Computed values

compound  space group  method  bulk modulus K [GPa]
TaSbO4  Pnna  DFT (r2SCAN)  101
Ta3AuN  Cmcm  DFT (r2SCAN)  245
monoclinic CaLa2Ni4Al2  C2/m, #12  DFT (r2SCAN)  77
rhombohedral Ta2V3Cr  R-3m, #166  DFT (r2SCAN)  224
tetragonal Mg12AgIn3  P4/mmm, #123  DFT (r2SCAN)  46
orthorhombic Cu2MnS3  Fdd2, #43  DFT (r2SCAN)  77
monoclinic Ag7NbS6  Pc, #7  DFT (r2SCAN)  29
AgAu5Si  P4/mmm  DFT (r2SCAN)  138
La2Ag2In  Cmmm  DFT (r2SCAN)  54
hexagonal Hf3CoRhCuAl3  P-6, #174  DFT (r2SCAN)  154
monoclinic Ba2ZnGaN  P21/m, #11  r²SCAN+rVV10  38
tetragonal ScNi2Si3  I4/mmm, #139  DFT (r2SCAN)  151
orthorhombic Ta6Nb5W  Immm, #71  DFT (r2SCAN)  198
tetragonal Mg4PdZn  I422, #97  DFT (r2SCAN)  62
tetragonal Hf4Fe3Zn  P4/mmm, #123  DFT (r2SCAN)  138
orthorhombic SrAu2GeSe4  I222, #23  r²SCAN+rVV10  33
orthorhombic CaMg4Ga2  Cmmm, #65  DFT (r2SCAN)  44
monoclinic Ti2WC3  C2/m, #12  DFT (r2SCAN)  306
cubic TlPd3O4  Fm-3m, #225  DFT (r2SCAN)  161
Pd3Pt2Cu  P4/mmm  DFT (r2SCAN)  208
triclinic C9H10NO12Pr  P-1, #2  r²SCAN+rVV10  33
tetragonal Cu2PdAsSe4  I-4, #82  DFT (r2SCAN)  69
hexagonal Sc2Fe3Al  P63/mmc, #194  DFT (r2SCAN)  103
orthorhombic Sc2Mn5B4  Fmmm, #69  DFT (r2SCAN)  164
ZrCoRuIn  F-43m  DFT (r2SCAN)  154
monoclinic La2(C4O4)(SO4)2·4H2O  P21/c, #14  r²SCAN+rVV10  48
CaNiCuZn  R3m  DFT (r2SCAN)  66
orthorhombic NiCu3  Pmmm, #47  DFT (r2SCAN)  180
orthorhombic Sr3TeS2  Immm, #71  r²SCAN+rVV10  46
hexagonal Ba3SbBO3  P63/mmc, #194  r²SCAN+rVV10  50
orthorhombic Mn2Pt5Zn  Pbam, #55  DFT (r2SCAN)  208
AgSb2TeS3  R-3m  r²SCAN+rVV10  57